Q: What does r²SCAN+D3(BJ) give for SSe4TeW3 [Cm]?
A: The volume per atom is 21.0 A^3/atom.

Task: estimate the optPBE-vdW result for a (001) slab of Bi2In3La [C2/c] (slab thickness = 9.2 Å).
Answer: calculated band gap Eg 0.00 eV

Q: What does r2SCAN give for S substituting for N (site 2 of 2) in In4N2PAs [R3m] (1 in 8)?
A: The a-axis lattice constant is 3.936 Å, the c-axis length is 38.66 Å, the doped-site bond distance d_avg, averaged over the 4 nearest neighbours is 2.610 Å and the volumetric strain based on volume per atom is 3.648 %.

Q: What does BEEF-vdW give for a neutral Nb vacancy defect (Vac(Nb)) (site 2 of 4) in Nb4W3 [P1] (35-site supercell, μ_W at the W-rich limit) (remark: doubtful: it includes the strain energy of another functional's geometry)?
A: The formation enthalpy is 3.95 eV.